Calculated properties

HfTi3C2N2 (space group P4mm)
functional: DFT-HSE06
D(E) averaged from about 0.4 eV below to about 0.4 eV above EF: 0.212 states/eV per atom

(010) CsKC2 surface (space group Pnma), 5.9 Å film
functional: DFT-HSE06
EA: 0.58 eV

Ti3Nb3Ta2C6 (space group Pm)
functional: MS0
D(E) averaged from about 0.4 eV below to about 0.4 eV above EF: 0.395 states/eV per atom

La2NiSn4 (space group Amm2)
functional: DFT-PBEsol
formation energy: -0.72 eV atom⁻¹

MgInAlSe4 (space group I-4), Ge substituting for Al, 1 in 8
functional: MACE-MPA-0 (machine-learned potential)
substitution energy: 1.88 eV

(001) NaCdAs surface (space group Pnma), 12.0 Å film
functional: SG4
remark: doubtful: it includes the strain energy of another functional's geometry
surface energy γ: 0.51 J m-2

(110) MgMo4Ir5 surface (space group P4/mmm), 7.8 Å film
functional: DFT-PBEsol
remark: doubtful
D(E) averaged from about 0.2 eV below to about 0.2 eV above EF: 0.906 states/eV per atom

Pt2Sn3 (space group R-3c), (10-11) surface, 11.1 Å film
functional: DFT-HSE06
vacuum work function: 4.38 eV

(010) ScZrGe4 surface (space group Amm2), 7.6 Å film
functional: DFT (LDA)
remark: doubtful: it includes the strain energy of another functional's geometry
surface energy γ: 1.87 J m-2

Mo3Pd2N (space group P4132), (001) surface, 8.5 Å film
functional: DFT-r2SCAN
vacuum work function: 4.33 eV

In3Ga4AlSb8 (space group Pm), neutral gallium-on-indium antisite defect (site 2 of 3), 32-atom cell
functional: DFT-r2SCAN
mean radial shift ⟨Δr⟩ of the defect's first neighbours (negative if inward): -0.112 Å
maximum change in position of a host atom: 0.124 Å

alpha-Ta2C, cadmium at the tantalum position, 1 in 18
functional: DFT-r2SCAN
D(E) averaged from about 0.4 eV below to about 0.4 eV above EF: 0.267 states/eV per atom

Cr2WMoN4 (space group P-6m2)
functional: SevenNet-0 (machine-learned potential)
remark: without LO-TO splitting
ω_max(Γ): 544 cm^-1

Ir4Co3Ru2 (space group Imm2)
functional: PET-OMat-S (machine-learned potential)
shear modulus (VRH average): 168.9 GPa
VRH Young's modulus: 405.7 GPa
maximum phonon frequency at Γ (simulation cell): 227.9 cm^-1
mixing energy relative to Ir4Co5 and Ir4Ru5 in the I4/mmm structure: 47.26 meV per atom
Hill-averaged Poisson ratio: 0.201
longitudinal acoustic velocity (polycrystalline average): 5.293 km/s

Sc2Pt4ZnSi3 (space group P-4m2), neutral platinum interstitial, 30-atom cell
functional: DFT-HSE06
D(E) averaged from about 0.4 eV below to about 0.4 eV above EF: 0.434 states/eV per atom

HfTi3Mo4C8 (space group P-1), silicon at the carbon position (site 2 of 3), 1 in 24
functional: DFT-PBEsol
remark: doubtful: the cell isn't fully relaxed
substitution energy: 2.81 eV

Pt3NiO8 (space group R-3m), 2D sheet, 2 layers
functional: PBEsol+DMFT
max. long-lived d moment (PM state): 0.163 μB
maximum instantaneous local moment of a d shell: 1.230 μB

Li2IrSi3 (space group P6_3/mmc)
functional: HSE12
theoretical VBM–CBM gap: 0.00 eV
lab value: Li2IrSi3 (phase not stated): band gap 0 eV (a metal, no gap)

(110) VMo4Ir5 surface (space group P4/mmm), 7.7 Å film
functional: r²SCAN+SOC
D(E) averaged from about 0.2 eV below to about 0.2 eV above EF: 0.952 states/eV per atom

WFe2Al (space group P4/mmm)
functional: DFT-PBEsol
bulk modulus B0: 247 GPa

(10-10) Sc2S surface (space group P6_3/mmc), 14.8 Å film
functional: DFT-PBEsol
D(E) averaged from about 0.2 eV below to about 0.2 eV above EF: 1.373 states/eV per atom

(0001) Ba2Ca7 surface (space group P-31m), 9.7 Å film
functional: DFT-PBEsol
D(E) averaged from about 0.2 eV below to about 0.2 eV above EF: 1.770 states/eV per atom

WMo2O8 (space group P-3m1), 2D sheet, 2 layers
functional: DFT (LDA)
theoretical VBM–CBM gap: 0.00 eV

(100) Mg8In3 surface (space group C2/m), 4.8 Å film
functional: DFT-r2SCAN
theoretical VBM–CBM gap: 0.00 eV

(110) LiAlSe2 surface (space group I-42d), 6.2 Å film
functional: DFT (LDA)
surface energy γ: 0.63 J m-2

WSe2, tantalum at the tungsten position in a sheet, 1 in 12
functional: DFT-r2SCAN
a-axis lattice constant: 3.323 Å
height difference Δz between the highest and lowest atoms: 3.351 Å
mean dopant-site bond length (CN = 6): 2.572 Å
relative change in area per atom: 0.521 %

Ba2Al3GaSe8 (space group Pm)
functional: PET-MAD-S 1.6 (machine-learned potential)
formation energy: -1.48 eV atom⁻¹

GdSc3Cu16Ga4 (space group P-43m)
functional: DFT-PBEsol
ρ_calc: 8.014 g/cc
average nearest-neighbor distance ⟨dNN⟩: 2.552 Å
a-axis lattice constant: 6.903 Å
mean Gd–neighbor distance (16 nearest neighbors): 2.947 Å
mean Sc–neighbor distance (16 nearest neighbors): 2.877 Å

BiTeS2O (space group P4/nmm)
functional: DFT-r2SCAN
average volume per atom: 20.9 A^3/atom

WMo3Se7Te (space group P3m1), indium at the tungsten position, 1 in 4
functional: DFT (LDA)
remark: doubtful: it includes the strain energy of another functional's geometry
substitution energy: 3.99 eV

(010) InAl3P2As2 surface (space group Cm), 6.0 Å film
functional: DFT-r2SCAN
EA: 4.84 eV

(100) Na2LiPSe4 surface (space group I-4), 10.7 Å film
functional: DFT-HSE06
EA: 3.52 eV